Computed values

At the BLYP level, TaCr₄C₅ (R-3m) (FM) shows a density of electronic states g(E) within roughly 0.2 eV on either side of the Fermi level of 1.057 states/eV per atom and a maximum local spin moment of 0.001 Bohr magnetons.
At the PBEsol level, Ti₃Zn (Pmm2) (-0.75% equibiaxial strain in (001)) shows a density of electronic states g(E) within roughly 0.2 eV on either side of the Fermi level of 1.044 states/eV per atom, a mean carrier speed at the Fermi energy of 1.545 10⁵ m/s, a ΔE vs. the undeformed cell of 1.674 meV atom⁻¹ and a mean in-plane stress (negative in compression) of -1.502 GPa.
According to PBE, a sheet of ZrTiSe4 (+1% biaxial strain in its plane) (remark: doubtful) has a density of electronic states g(E) within roughly 0.2 eV on either side of the Fermi level of 0.142 states/eV per atom.
According to LDA, YSc₄N₅ (I4/mmm) has a density of electronic states g(E) within roughly 0.2 eV on either side of the Fermi level of 0.028 states/eV per atom.
According to r2SCAN, ordered W₀.₄Mo₀.₆ (C2/m) (-1% uniaxial deformation along [001]) has a density of electronic states g(E) within roughly 0.2 eV on either side of the Fermi level of 0.514 states/eV per atom, a ΔE vs. the undeformed cell of 1.658 meV atom⁻¹ and a uniaxial stress (tension positive) of -3.331 GPa.
At the PBEsol level, Fe₃CoNi₂ (C2/m) (+1% uniaxial deformation along [001]) shows a density of electronic states g(E) within roughly 0.2 eV on either side of the Fermi level of 0.904 states/eV per atom, a near-EF spin polarization of -61.76 % and a maximum local spin moment of 2.676 Bohr magnetons.
At the PBE level, CrMoO₆ (Pmm2) shows a density of electronic states g(E) within roughly 0.2 eV on either side of the Fermi level of 0.179 states/eV per atom.
According to optB88-vdW, MnRh (Pm-3m) has a density of electronic states g(E) within roughly 0.2 eV on either side of the Fermi level of 0.849 states/eV per atom, a near-EF spin polarization of 76.03 %, a Voigt–Reuss–Hill shear modulus of 80.33 GPa, an isotropic Young's modulus in the Voigt–Reuss–Hill (VRH) scheme of 210.8 GPa, an elastic modulus C11 of 262.9 GPa and an elastic modulus C12 of 148.5 GPa.
According to r2SCAN, BeAl (P-6m2) (at 8 GPa) has a density of electronic states g(E) within roughly 0.2 eV on either side of the Fermi level of 0.362 states/eV per atom and a mean carrier speed at the Fermi energy of 12.35 10⁵ m/s.
At the rev-vdW-DF2 level, B2 NiGa (Pm-3m) shows a density of electronic states g(E) within roughly 0.2 eV on either side of the Fermi level of 0.435 states/eV per atom and a mean carrier speed at the Fermi energy of 6.935 10⁵ m/s.
At the revPBE level, Pb₂CGe (R3m) shows a density of electronic states g(E) within roughly 0.2 eV on either side of the Fermi level of 0.278 states/eV per atom and a mean carrier speed at the Fermi energy of 5.403 10⁵ m/s.
At the PBE+D4 level, LiGaSSe (P3m1) shows a density of electronic states g(E) within roughly 0.2 eV on either side of the Fermi level of 0.186 states/eV per atom.
At the PBE level, LiNiAsO₄ (I-4) shows a density of electronic states g(E) within roughly 0.2 eV on either side of the Fermi level of 0.749 states/eV per atom, a near-EF spin polarization of -100 % and a maximum local spin moment of 1.566 Bohr magnetons.
According to optB88-vdW, WRu₂Al (Fm-3m) has a density of electronic states g(E) within roughly 0.2 eV on either side of the Fermi level of 1.042 states/eV per atom and a mean carrier speed at the Fermi energy of 2.422 10⁵ m/s.
According to PBE, YbZrWO₆ (P4mm) has a density of electronic states g(E) within roughly 0.2 eV on either side of the Fermi level of 0.659 states/eV per atom.
At the PBEsol level, double perovskite Ba₂CdOsO₆ (P = 3 GPa) shows a density of electronic states g(E) within roughly 0.2 eV on either side of the Fermi level of 0.491 states/eV per atom, a near-EF spin polarization of 91.57 % and a maximum local spin moment of 0.799 Bohr magnetons.